DFT results

Compound & System & Method & Remark & IR band intensity per simulation cell (electric field along the surface normal) [km/mol] \\
\hline
hydroxylated α-cristobalite SiO₂(101) (single silanols, 4.9 OH/nm²) & band of the rock of CH3 bonded to Si (mixed with the antisymmetric Si-C stretch of CH3 bonded to Si; the 3rd highest in wavenumber of 3 such; one mode per cell) at the reacting site before the step O-SiMe3* + BCl3 → O-BCl2* + SiMe3Cl (earlier: SiMe3(NMe2) binds at O-H and loses NMe2 as HNMe2), 1.6 nm² cell & rev-vdW-DF2 & not checked against measurements & 0.8 \\
β-Si₃N₄(0001) with 6.0 NH₂/nm² and 6.0 NH/nm² & band of the antisymmetric Si-N stretch of NH bonded to two Si (one mode per cell) at the reacting site after the step N-H* + SiHCl3 → N-SiHCl2* + HCl, 1.5 nm² cell & DFT-PBEsol & not checked against measurements; the product may have lower forms & 77 \\
H-terminated Si(110) (apart from the reaction site) & band of the umbrella of SnH3 bonded to Si (one mode per cell) at the reacting site after the step SnH4(g) → SnH3* + H* (at two bonded surface atoms (bare Si and bare Si)), 1.3 nm² cell & rev-vdW-DF2 & not checked against measurements; the product may have lower forms & 100 \\